Computed values

HSE06 on r2SCAN geometries predicts that an O atom (bonded to 2 In, 1 Ga and 1 Zn; 3.35 Å from the defect) at an O vacancy (charge 0; the missing O was bonded to 1 In, 1 Ga and 1 Zn; nearest metals Ga at 1.5 Å, Zn at 1.8 Å, In at 1.8 Å, In at 3.4 Å and Zn at 3.4 Å) in non-crystalline InGaZnO$_4$ formed by cooling at 3 kelvin per picosecond (remark: such values missed their lab check; a learned potential made the glass) has a quadrupole coupling C_Q of ¹⁷O of 3.22 MHz.